Calculated properties

KLi2CuMo2O8 [P-3] by r2SCAN => V/N 12.9 A^3/atom
Sc6FeSb [P21/m] by PBE => net magnetization 0.00 μB/atom
CaZnN [P4/nmm] by r2SCAN => crystallographic density Dx 4.23 g/cm^3, cohesive energy per atom 3.38 eV atom⁻¹, DOS at the Fermi level 0.42 per eV per atom
La6OsI10 [P-1] by PBE => net magnetization 0.00 μB/atom